formula; symmetry; theory; shear modulus μ [GPa]; Young's modulus E [GPa]
Mg8TiHg7; P4/mmm, No. 123; r2SCAN; 28; 73